Computed values

rutile TiO2 with 1 Ti replaced by Be and 1 by W in a supercell of 8 formula units, lowest arrangement found, stress-free, space group P1, the ideal rutile cell's axes a ≤ b, single domain at 0 K and fixed strain by PBEsol (remark: the same calculation in r2SCAN+rVV10 missed its lab check; the rutile cell is partly reconstructed; the cell is polar, so this may be a frozen ferroelectric's response; undoped rutile TiO2 comes out much too soft) → εr along b between E = −1 and +1 MV/cm 73.5, ΔPb at 1 MV/cm (stiffer polarity) 6.38 μC cm⁻², stored energy density ∫E dP from 0 to 1 MV/cm along b, on the stiffer side of the P–E curve 3.19 J/cm³, P(1 MV/cm) − P(0) along the softer sense of b 6.46 μC cm⁻², volumetric capacitive energy density at 1 MV cm⁻¹ along b, for the field sign giving the larger induced polarization 3.24 J/cm³
Zr-alloyed BaTiO3 perovskite with 4 Zr on the Ti sublattice per 8 formula units, one quasi-random cell, stress-free, space group Cc, pseudocubic axes a ≤ b ≤ c, single domain at 0 K and fixed strain by PBEsol (remark: the same calculation in r2SCAN+rVV10 missed its lab check; the cell is polar, so this may be a frozen ferroelectric's response) → relative permittivity εr in the c direction from the D–E chord between ±1 MV/cm 83.5, induced polarization P_ind at E = 1 MV/cm (along c, stiffer polarity) 5.78 μC cm⁻², charged energy density at 1 MV/cm along c, in the less polarisable sense 2.62 J/cm³, induced polarization at 1 MV/cm in the softer direction along the c axis 8.82 μC cm⁻², U_stored (E = 1 MV/cm, E ∥ c, softer polarity) 4.10 J/cm³
perovskite-type SrTiO3 co-doped on the Ti sublattice with 1 Mg and 2 Ta per 4 formula units, lowest arrangement found, stress-free, space group P-1, pseudocubic axes a ≤ b ≤ c, single domain at 0 K and fixed strain by LDA (remark: the same calculation in r2SCAN+rVV10 missed its lab check; omits the quantum motion that keeps real SrTiO3 non-polar) → εr along b between E = −1 and +1 MV/cm 94.9, electric-field-induced polarisation in the b direction under 1 MV/cm 8.32 μC cm⁻², stored energy density U under an electric field of 1 MV/cm along b 3.51 J/cm³
perovskite-type SrTiO3/SrHfO3 superlattice with (111) interfaces, 1 and 1 cation planes in turn, stress-free, space group P21/c, pseudocubic axes a ≤ b ≤ c, single domain at 0 K and fixed strain by PBEsol (remark: the same calculation in r2SCAN+rVV10 missed its lab check; omits the quantum motion that keeps real SrTiO3 non-polar) → out-of-plane dielectric constant between fields of ±1 MV/cm 54.8, polarization change ΔP⊥ under 1 MV/cm applied normal to the layers 4.76 μC cm⁻², stored energy density at an out-of-plane field of 1 MV/cm 2.37 J/cm³
rutile TiO2 supercell (8 formula units) with 1 Si substituting for Ti, (110) film clamped to the lattice of SnO2, space group P1, the ideal rutile cell's axes a ≤ b, single domain at 0 K and fixed strain by LDA (remark: the same calculation in r2SCAN+rVV10 missed its lab check; for one orientation of the dopants; the cell is polar, so this may be a frozen ferroelectric's response; undoped rutile TiO2 comes out much too soft) → large-signal out-of-plane permittivity over ±1 MV/cm 34.7, P_ind normal to the film (E = 1 MV/cm, stiffer sense) 2.96 μC cm⁻², ESD (1 MV/cm, field normal to film, stiffer sense) 1.47 J/cm³
anatase-phase TiO2 in which 1 La and 1 V replace Ti atoms in a cell of 8 formula units, lowest arrangement found, stress-free, space group Cm, the ideal anatase cell's axes a ≤ b, single domain at 0 K and fixed strain by r²SCAN+rVV10 with PBEsol's Born charges and ε∞ (remark: this method missed its lab check; functionals give different space groups; the cell is polar, so this may be a frozen ferroelectric's response) → εr along b between E = −1 and +1 MV/cm 69.7, electric-field-induced polarisation in the b direction under 1 MV/cm 6.08 μC cm⁻², stored energy density U under an electric field of 1 MV/cm along b 2.50 J/cm³
rutile TiO2, (100) film clamped to the lattice of RhO2, space group Pnn2, the ideal rutile cell's axes, single domain at 0 K and fixed strain by PBEsol (remark: the same calculation in r2SCAN+rVV10 missed its lab check; the cell is polar, so this may be a frozen ferroelectric's response; undoped rutile TiO2 comes out much too soft) → large-signal out-of-plane permittivity over ±1 MV/cm 116, out-of-plane ΔP at 1 MV/cm 10.23 μC cm⁻², stored energy density at an out-of-plane field of 1 MV/cm 5.18 J/cm³
anatase TiO2 with 1 Y for Ti and 1 Sb for Ti in 8 formula units, lowest arrangement found, stress-free, space group P1, the ideal anatase cell's axes a ≤ b, single domain at 0 K and fixed strain by PBEsol (remark: the same calculation in r2SCAN+rVV10 missed its lab check; functionals disagree on whether it's polar; seems to include a switch that may be irreversible; the cell is polar, so this may be a frozen ferroelectric's response) → εr along b between E = −1 and +1 MV/cm 92.6, ΔPb at 1 MV/cm (stiffer polarity) 4.20 μC cm⁻², stored energy density ∫E dP from 0 to 1 MV/cm along b, on the stiffer side of the P–E curve 2.02 J/cm³, P(1 MV/cm) − P(0) along the softer sense of b 12.02 μC cm⁻², volumetric capacitive energy density at 1 MV cm⁻¹ along b, for the field sign giving the larger induced polarization 2.20 J/cm³
perovskite phase of SrHfO3, (111) film at 0% biaxial strain, space group Pnma, pseudocubic axes a ≤ b ≤ c, single domain at 0 K and fixed strain by LDA (remark: not checked against measurements) → large-signal out-of-plane permittivity over ±1 MV/cm 29.2, out-of-plane ΔP at 1 MV/cm 2.50 μC cm⁻², stored energy density at an out-of-plane field of 1 MV/cm 1.25 J/cm³
Ruddlesden–Popper (RP) compound Ca3Ti2O7, (001) film at -2% biaxial strain, space group Cmc21, the ideal Ruddlesden-Popper cell's axes a ≤ b, single domain at 0 K and fixed strain by LDA (remark: the same calculation in r2SCAN+rVV10 missed its lab check; the cell is polar, so this may be a frozen ferroelectric's response) → large-signal out-of-plane permittivity over ±1 MV/cm 28.0, out-of-plane ΔP at 1 MV/cm 2.39 μC cm⁻², stored energy density at an out-of-plane field of 1 MV/cm 1.20 J/cm³
perovskite SrTiO3 with 1 Ti substituting for Sr and 1 Sr vacancy per 4 formula units, lowest arrangement found, stress-free, space group P1, pseudocubic axes a ≤ b ≤ c, single domain at 0 K and fixed strain by LDA (remark: the same calculation in r2SCAN+rVV10 missed its lab check; omits the quantum motion that keeps real SrTiO3 non-polar) → εr along b between E = −1 and +1 MV/cm 35.2, ΔPb at 1 MV/cm (stiffer polarity) 3.01 μC cm⁻², stored energy density ∫E dP from 0 to 1 MV/cm along b, on the stiffer side of the P–E curve 1.49 J/cm³, P(1 MV/cm) − P(0) along the softer sense of b 3.04 μC cm⁻², volumetric capacitive energy density at 1 MV cm⁻¹ along b, for the field sign giving the larger induced polarization 1.52 J/cm³
rutile-type TiO2–SnO2 superlattice with (110) interfaces, 2 and 2 cation planes in turn, stress-free, space group P-1, the ideal rutile cell's axes a ≤ b, single domain at 0 K and fixed strain by LDA (remark: the same calculation in r2SCAN+rVV10 missed its lab check; undoped rutile TiO2 comes out much too soft) → out-of-plane dielectric constant between fields of ±1 MV/cm 23.5, polarization change ΔP⊥ under 1 MV/cm applied normal to the layers 1.99 μC cm⁻², stored energy density at an out-of-plane field of 1 MV/cm 0.99 J/cm³
TiO2 in its rutile form, (110) film at +2% biaxial strain, space group Ima2, the ideal rutile cell's axes a ≤ b, single domain at 0 K and fixed strain by LDA (remark: the same calculation in r2SCAN+rVV10 missed its lab check; functionals disagree on how polar it is; the cell is polar, so this may be a frozen ferroelectric's response; undoped rutile TiO2 comes out much too soft) → large-signal out-of-plane permittivity over ±1 MV/cm 110, out-of-plane ΔP at 1 MV/cm 9.62 μC cm⁻², stored energy density at an out-of-plane field of 1 MV/cm 4.70 J/cm³
rutile TiO2 with 1 Ti replaced by Be and 2 by Ta in a supercell of 8 formula units, lowest arrangement found, stress-free, space group Cm, the ideal rutile cell's axes a ≤ b, single domain at 0 K and fixed strain by r²SCAN+rVV10 with PBEsol's Born charges and ε∞ (remark: this method missed its lab check; the rutile cell is partly reconstructed; the field probably drives it into or near another form; the cell is polar, so this may be a frozen ferroelectric's response; undoped rutile TiO2 comes out much too soft) → εr along b between E = −1 and +1 MV/cm 144, ΔPb at 1 MV/cm (stiffer polarity) 7.52 μC cm⁻², stored energy density ∫E dP from 0 to 1 MV/cm along b, on the stiffer side of the P–E curve 3.59 J/cm³, P(1 MV/cm) − P(0) along the softer sense of b 17.71 μC cm⁻², volumetric capacitive energy density at 1 MV cm⁻¹ along b, for the field sign giving the larger induced polarization 11.61 J/cm³
aluminum-doped TiO2 anatase (2 Al in place of titanium and 1 vacant oxygen site in 8 formula units), lowest arrangement found, (001) film at +2% biaxial strain, space group P-1, the ideal anatase cell's axes a ≤ b, single domain at 0 K and fixed strain by r²SCAN+rVV10 with PBEsol's Born charges and ε∞ (remark: this method missed its lab check) → large-signal out-of-plane permittivity over ±1 MV/cm 17.4, out-of-plane ΔP at 1 MV/cm 1.46 μC cm⁻², stored energy density at an out-of-plane field of 1 MV/cm 0.73 J/cm³
TiO2 in its rutile form, (100) film strained 50% of the way to the lattice of SnO2, space group Pnn2, the ideal rutile cell's axes, single domain at 0 K and fixed strain by PBEsol (remark: the same calculation in r2SCAN+rVV10 missed its lab check; the cell is polar, so this may be a frozen ferroelectric's response; undoped rutile TiO2 comes out much too soft) → large-signal out-of-plane permittivity over ±1 MV/cm 81.8, out-of-plane ΔP at 1 MV/cm 7.15 μC cm⁻², stored energy density at an out-of-plane field of 1 MV/cm 3.55 J/cm³
perovskite SrSnO3, (001) film at 0% biaxial strain, space group Pnma, pseudocubic axes a ≤ b, single domain at 0 K and fixed strain by r²SCAN+rVV10 with PBEsol's Born charges and ε∞ (remark: not checked against measurements) → large-signal out-of-plane permittivity over ±1 MV/cm 15.8, out-of-plane ΔP at 1 MV/cm 1.31 μC cm⁻², stored energy density at an out-of-plane field of 1 MV/cm 0.65 J/cm³
rutile TiO2 with 2 Al for Ti and 1 O vacancy in 16 formula units, lowest arrangement found, (110) film clamped to the lattice of MoO2, space group P1, the ideal rutile cell's axes a ≤ b, single domain at 0 K and fixed strain by PBEsol (remark: the same calculation in r2SCAN+rVV10 missed its lab check; the rutile cell can't hold a distortion that may lower it; functionals disagree on whether it's polar; for one orientation of the dopants; the cell is polar, so this may be a frozen ferroelectric's response; undoped rutile TiO2 comes out much too soft) → large-signal out-of-plane permittivity over ±1 MV/cm 63.5, P_ind normal to the film (E = 1 MV/cm, stiffer sense) 5.39 μC cm⁻², ESD (1 MV/cm, field normal to film, stiffer sense) 2.61 J/cm³
oxygen-deficient Y-doped rutile TiO2 (2 Ti-site Y and 1 O vacancy in 24 f.u.), lowest arrangement found, stress-free, space group P1, the ideal rutile cell's axes a ≤ b, single domain at 0 K and fixed strain by r²SCAN+rVV10 with PBEsol's Born charges and ε∞ (remark: this method missed its lab check; the rutile cell can't hold a distortion that may lower it; the cell is polar, so this may be a frozen ferroelectric's response; undoped rutile TiO2 comes out much too soft) → relative permittivity εr in the c direction from the D–E chord between ±1 MV/cm 213, induced polarization P_ind at E = 1 MV/cm (along c, stiffer polarity) 15.22 μC cm⁻², charged energy density at 1 MV/cm along c, in the less polarisable sense 6.76 J/cm³, induced polarization at 1 MV/cm in the softer direction along the c axis 22.36 μC cm⁻², U_stored (E = 1 MV/cm, E ∥ c, softer polarity) 7.88 J/cm³
rutile TiO2 with 1 Al for Ti and 1 F for O in 8 formula units, lowest arrangement found, (001) film at -2% biaxial strain, space group Cm, the ideal rutile cell's axes a ≤ b, single domain at 0 K and fixed strain by LDA (remark: the same calculation in r2SCAN+rVV10 missed its lab check; undoped rutile TiO2 comes out much too soft) → large-signal out-of-plane permittivity over ±1 MV/cm 92.3, P_ind normal to the film (E = 1 MV/cm, stiffer sense) 7.80 μC cm⁻², ESD (1 MV/cm, field normal to film, stiffer sense) 3.80 J/cm³
dysprosium-doped TiO2 anatase (2 Dy in place of titanium and 1 vacant oxygen site in 12 formula units), lowest arrangement found, stress-free, space group P1, the ideal anatase cell's axes a ≤ b, single domain at 0 K and fixed strain by PBEsol (remark: the same calculation in r2SCAN+rVV10 missed its lab check; the anatase cell is partly reconstructed; the cell is polar, so this may be a frozen ferroelectric's response) → εr along b between E = −1 and +1 MV/cm 33.1, ΔPb at 1 MV/cm (stiffer polarity) 2.80 μC cm⁻², stored energy density ∫E dP from 0 to 1 MV/cm along b, on the stiffer side of the P–E curve 1.39 J/cm³, P(1 MV/cm) − P(0) along the softer sense of b 2.88 μC cm⁻², volumetric capacitive energy density at 1 MV cm⁻¹ along b, for the field sign giving the larger induced polarization 1.45 J/cm³
anatase TiO2 with 1 Hf for Ti in 8 formula units, stress-free, space group P-42m, the ideal anatase cell's axes a ≤ b, single domain at 0 K and fixed strain by LDA (remark: the same calculation in r2SCAN+rVV10 missed its lab check) → εr along b between E = −1 and +1 MV/cm 59.1, electric-field-induced polarisation in the b direction under 1 MV/cm 5.15 μC cm⁻², stored energy density U under an electric field of 1 MV/cm along b 2.53 J/cm³
rutile cell of 16 TiO2 formula units with substitution of 1 Ca for Ti and 2 F for O, lowest arrangement found, stress-free, space group P1, the ideal rutile cell's axes a ≤ b, single domain at 0 K and fixed strain by LDA (remark: the same calculation in r2SCAN+rVV10 missed its lab check; the rutile cell can't hold a distortion that may lower it; the cell is polar, so this may be a frozen ferroelectric's response; undoped rutile TiO2 comes out much too soft) → relative permittivity εr in the c direction from the D–E chord between ±1 MV/cm 235, induced polarization P_ind at E = 1 MV/cm (along c, stiffer polarity) 20.19 μC cm⁻², charged energy density at 1 MV/cm along c, in the less polarisable sense 8.25 J/cm³, induced polarization at 1 MV/cm in the softer direction along the c axis 21.25 μC cm⁻², U_stored (E = 1 MV/cm, E ∥ c, softer polarity) 8.64 J/cm³
Zr-alloyed CaTiO3 perovskite with 1 Zr on the Ti sublattice per 8 formula units, stress-free, space group P1, pseudocubic axes a ≤ b ≤ c, single domain at 0 K and fixed strain by PBEsol (remark: the same calculation in r2SCAN+rVV10 missed its lab check; seems to include a switch that may be irreversible; the cell is polar, so this may be a frozen ferroelectric's response; r2SCAN+rVV10 overestimates undoped CaTiO3's permittivity) → dielectric constant along a between fields of ±1 MV/cm 180, dielectric polarisation induced along a by a 1 MV cm⁻¹ field in the lower-permittivity sense 15.27 μC cm⁻², a-axis stored energy density U at 1 MV/cm for the stiffer polarity 5.68 J/cm³, P(1 MV/cm) − P(0) along a in the softer sense 16.40 μC cm⁻², energy stored per unit volume at 1 MV/cm along a, in the more easily polarised sense 5.82 J/cm³